DFT results

1. pristine Si(100) in the p(2×2) buckled-dimer reconstruction after an uptake of 0.8 HF nm⁻², recoil ejection of SiF from the surface, T = 0 K, supercell area 1.18 nm², one trajectory following a 8.317 eV outward normal recoil of the whole SiF species, with its Si atom 1.49 Å deeper than the topmost atom and 3 Si–Si bonds to the surface: r²SCAN molecular dynamics magnetic moment within the SiF's atomic spheres (at 8.8 fs) 0.00 μB, magnetic moment within the SiF's atomic spheres (at 19.3 fs) 0.00 μB, magnetic moment within the SiF's atomic spheres (at 31.3 fs) 0.00 μB, magnetic moment within the SiF's atomic spheres (at 44.8 fs) 0.00 μB, magnetic moment within the SiF's atomic spheres (at 61.3 fs) 0.00 μB, magnetic moment within the SiF's atomic spheres (at 80.8 fs) 0.00 μB